orthorhombic Br2 Ca1 Cl1 K1 [Cmcm, No. 63], (1 1 0) face, 12.1 Å film | HSE06 hybrid DFT | computed band gap: 5.26 eV